## TaS₂ (tantalum disulphide) (#166), -0.8% equibiaxial strain in (0001)
r²SCAN+D3(BJ) results
N(E) within ~0.2 eV of EF: 0.478 states/eV per atom
average vF: 5.485 10⁵ m/s
strain energy: 1.592 meV/atom
⟨σ∥⟩ (tension positive): -1.723 GPa

## Zr₂CrMn₂Fe (#12)
r²SCAN+rVV10 results
remark: doubtful
magnetic moment per atom: 0.7 Bohr magnetons per atom